Simulation summary

crystal  case  method  remark  result
adsorbed SiH3SiH2 on Si-terminated CoSi2(111) carrying 5.4 pre-adsorbed Co per nm²  periodic surface cell of 1.12 square nanometres  rev-vdW-DF2  -  Bader charge on the adsorbate (net) 0.12 e; ΔΦ_ads -0.13 eV; top harmonic vibrational frequency of the adsorbed species 2168 cm⁻¹
COOH adsorbed on the (211) face of rhodium with an existing adlayer of 1.7 EtCp/nm²  periodic surface cell of 1.78 square nanometres  r2SCAN+rVV10//rev-vdW-DF2  the same calculation in rev-vdW-DF2 missed its lab check on clean surfaces; the slab's lower magnetic state isn't used; the clean surface's cell may differ in width  E_ads − E_ads(clean surface), positive if weaker -0.14 eV